MgTl3Li3Cl8 (R-3m, No. 166)
functional: r²SCAN+rVV10
me* (DOS): 0.44 m0
effective density of states for electrons at T = 300 K: 7.2e+18 per cm³
energy separation to the next conduction band: 1.06 eV
mh*: 0.85 m0
effective hole mass for density of states calculations: 1.4 m0
NV (300 K): 4.3e+19 per cm³

PbSnTe2 (R3m)
functional: r²SCAN+rVV10
electron effective mass: 0.24 m0

AlCrV3 (C2/m, No. 12)
functional: r2SCAN
second-order elastic constant C44: 75.7 GPa
second-order elastic constant C55: 62.8 GPa
second-order elastic constant C66: 74.0 GPa
second-order elastic constant C15: 2.2 GPa
second-order elastic constant C25: -3.3 GPa
second-order elastic constant C35: -3.2 GPa

TlLaS2O8 (R-3m, No. 166)
functional: r2SCAN
electron occupation of the 6s subshell per thallium atom: 2.0
VBM-referenced center of mass of the occupied Tl 6s partial DOS: -1.48 eV
electron occupation of the 6p subshell per thallium atom: 0.4
VBM-referenced center of mass of the occupied Tl 6p partial DOS: -3.39 eV
electron occupation of the 5d subshell per lanthanum atom: 1.0
VBM-referenced center of mass of the occupied La 5d partial DOS: -3.61 eV

Ag8Cr (I4/mmm, No. 139)
functional: r2SCAN
calculated energy gap: 0.0 eV

Ag2SbAsSe4 (Imma, No. 74)
functional: r2SCAN
bulk modulus: 67 GPa

ThRbSe2Cl (P21/m, No. 11)
functional: r²SCAN+rVV10
⟨q_Bader⟩(Rb): 0.84 e
⟨q_Bader⟩(Th): 2.32 e
⟨q_Bader⟩(Se): -1.21 e
⟨q_Bader⟩(Cl): -0.74 e

TiIn2CsCl6 (C2/m, No. 12)
functional: r²SCAN+U+rVV10
calculated minimum direct band gap: 1.80 eV

C5H6AgNO3 (P21/c, No. 14)
functional: r²SCAN+rVV10
effective mass of electrons in the layer plane: 5.1 m0
me* (DOS): 4.2 m0
effective density of states for electrons at T = 300 K: 2.2e+20 per cm³
energy separation to the next conduction band: 0.00 eV
mh*: 19 m0
in-plane effective mass of holes: 14 m0

h-MnYO3 (P63cm, No. 185)
functional: r²SCAN+U
G: 77.1 GPa
tensile modulus: 200 GPa
transverse contraction ratio: 0.30
theoretical density: 5.12 g/cm^3
inverse volume compressibility: 162 GPa
universal anisotropy: 0.39
experiment: density 5.14 g/cm³ (hexagonal, single crystal)

In3Pd2Mg (Cmcm, No. 63)
functional: r2SCAN
Pd 4d projected DOS at the Fermi level (states/eV per Pd atom): 0.13
In 5s projected DOS at the Fermi level (states/eV per In atom): 0.048
In 5p projected DOS at the Fermi level (states/eV per In atom): 0.24

ZnPdMg4 (I422, No. 97)
functional: r2SCAN
remark: metallic, and in good metals electrons carry most of the heat
Pugh's ratio B/G: 2.96
P-wave velocity VP: 4.79 km s⁻¹
transverse elastic wave velocity vt: 2.31 km s⁻¹
average acoustic velocity: 2.60 km s⁻¹
Debye temperature: 291 K
minimum lattice thermal conductivity: 0.74 W/m-K

Ru2MoNb5 (I4/mmm, No. 139)
functional: r2SCAN
shortest Nb–Mo bond length: 2.77 Å
Nb–Nb nearest-neighbor distance: 2.77 Å
shortest Nb–Ru bond length: 2.77 Å

SrCe(AsO4)2 (I-4)
functional: r2SCAN
average Bader volume of Sr: 15.2 Å³
average Bader volume of Ce: 15.4 Å³
average Bader volume of As: 7.1 Å³
average Bader volume of O: 13.4 Å³

Bi2Pt7CaP2 (I4/mmm, No. 139)
functional: r2SCAN
Ca-site Vzz: -0.85 ×10²¹ V/m²
ηQ(Ca): 0.00
magnitude of the Ca quadrupole coupling constant: 0.842 MHz
Ca NQR frequency ν_NQR (highest line): 0.180 MHz
Bi-site Vzz: -23.5 ×10²¹ V/m²
ηQ(Bi): 0.00

YCr3B4O12 (R32, No. 155)
functional: HSE06
calculated minimum direct band gap: 4.90 eV